Task: estimate the PBE0-D3(BJ) on r²SCAN+rVV10 geometries result for the reaction Si-CH3 + HBr → Si-Br + CH4 of one molecule with one Si-CH3 bond in hydrogenated amorphous silicon carbonitride (SiCN:H) with 39% H (modelled as Si36N22C28H54) (at one 1.87 Å bond picked for a low transition state, with the attacked Si bonded to 1 N and 3 C, and the leaving C to 3 H and 1 Si at angles of 111°, 111° and 112° to the bond) (remark: the glass is a bond-switching model).
Answer: computed Eg(Γ) before the molecule arrives 5.39 eV, computed band gap Eg of the simulation cell (Γ point, pre-reactive complex) 5.30 eV and computed cell bandgap at the Γ point after the reaction 5.36 eV

Task: estimate the PBE0-D3(BJ) on r²SCAN+rVV10 geometries result for the reaction Si-CH3 + H2 → Si-H + CH4 of one molecule with one Si-CH3 bond in porous organosilicate glass (SiCOH) with a CH3:Si ratio of 2:3 (Si27C18O45H54 model) (at one 1.84 Å bond picked for a low transition state, with the attacked Si bonded to 3 O and 1 C, and the leaving C to 3 H and 1 Si at angles of 110°, 111° and 111° to the bond) (remark: the glass is a bond-switching model).
Answer: computed Eg(Γ) before the molecule arrives 7.70 eV, computed band gap Eg of the simulation cell (Γ point, pre-reactive complex) 7.77 eV, computed Eg (Γ point, TS) 6.13 eV and computed cell bandgap at the Γ point after the reaction 7.76 eV

Task: estimate the PBE0-D3(BJ) on r²SCAN+rVV10 geometries result for the reaction Si-C + HF → Si-F + H-C of one molecule with one Si-C bond in SiBCN (amorphous, 8 at% H, model formula Si28B24N54C8H10) (at one 1.77 Å bond picked for a low product, with the attacked Si bonded to 2 N and 1 C, and the leaving C to 1 B and 2 Si at angles of 110° and 117° to the bond) (remark: the glass is a bond-switching model; this glass's gap and easiest reactions may be those of defects; the molecule splits at another bond first; the attacked bond doesn't fully break).
Answer: computed cell bandgap at the Γ point after the reaction 3.93 eV

Task: estimate the PBE0-D3(BJ) on r²SCAN+rVV10 geometries result for the reaction Si-O + HCl → Si-Cl + H-O of one molecule with one Si-O bond in amorphous SiO2 (at one 1.62 Å bond picked as typical, with the attacked Si bonded to 4 O, and the leaving O to 2 Si at an angle of 140° to the bond) (remark: a learned potential made the glass).
Answer: computed Eg(Γ) before the molecule arrives 8.25 eV and computed band gap Eg of the simulation cell (Γ point, pre-reactive complex) 8.06 eV